Task: estimate the r²SCAN result for monoclinic ZrSn3Si4S2O14 (Pm, no. 6).
Answer: volume per atom 12.7 Å3/atom

Task: estimate the r2SCAN+D3(BJ) result for a 2D form of trigonal InGaS2 (P3m1, no. 156) (N = 2 layers).
Answer: calculated minimum direct energy gap 1.976 eV

Task: estimate the HSEsol result for a 2D form of orthorhombic GeAsSe (Pnna, no. 52) (1 monolayer).
Answer: calculated minimum direct energy gap 2.787 eV

Q: What does SCAN give for the (010) monoclinic NbVO5 surface (Cm, no. 8) (d_slab = 3.7 Å)?
A: The E_vac − E_VBM is 7.22 eV.

Q: What does GGA-PBE give for the (010) orthorhombic PtPd5Si3 surface (Amm2, no. 38) (d_slab = 11.2 Å)?
A: The work function φ is 4.68 eV.

Q: What does DFT-LDA give for the (100) tetragonal WGeSi surface (I4mm, no. 107) (d_slab = 6.5 Å)?
A: The near-Fermi-level density of states (DOS, window half-width ≈ 0.2 eV) is 0.737 states/eV per atom.

Task: estimate the GGA-PBE result for Heusler MnNi2Al.
Answer: near-Fermi-level density of states (DOS, window half-width ≈ 0.4 eV) 0.677 states/eV per atom, spin polarisation near the Fermi level -32.90 % and largest single-site spin moment (m_max) 3.277 μB

Q: What does GGA-PBE give for monoclinic Zr2As3PS12 (Pm, no. 6)?
A: The average nearest-neighbor distance around P (CN = 4) is 2.135 angstrom and the average nearest-neighbor distance around As (CN = 4) is 2.272 angstrom.

Q: What does GGA-PBE give for the (100) orthorhombic PdNiGeSi surface (Pmn21, no. 31) (d_slab = 10.0 Å) (remark: doubtful)?
A: The near-Fermi-level density of states (DOS, window half-width ≈ 0.2 eV) is 0.368 states/eV per atom.

Task: estimate the GGA-PBEsol result for the (100) surface of WAs2 (C2/m) (8.0 Å film) (remark: doubtful: it includes the strain energy of another functional's geometry).
Answer: surface formation energy 1.39 J m-2

Q: What does r²SCAN give for Cu3Sn4O12 (Im-3)?
A: The unit-cell edge length a is 7.599 angstrom.

Q: What does GGA-PBEsol give for the (101) surface of Gd2BiO2 (I4/mmm) (3.7 Å film)?
A: The average nearest-neighbour interatomic distance is 2.361 angstrom, the slab thickness between the outermost nuclei is 2.046 angstrom and the shortest interatomic distance is 2.150 angstrom.

Q: What does HSE give for the (111) cubic plumbous fluoride surface (d_slab = 10.4 Å)?
A: The CBM depth below vacuum is 2.13 eV.

Q: What does WC give for the (11-20) trigonal In3NPSb surface (P3m1, no. 156) (d_slab = 6.1 Å)?
A: The CBM depth below vacuum is 4.44 eV.

Task: estimate the r²SCAN result for the (11-20) surface of delafossite CuInO2 (R-3m) (10.1 Å film).
Answer: CBM depth below vacuum 4.02 eV

Task: estimate the r²SCAN result for the (001) cubic V4GaS8 surface (F-43m, no. 216) (d_slab = 9.7 Å) (remark: doubtful: it includes the strain energy of another functional's geometry).
Answer: surface formation energy 0.38 J m-2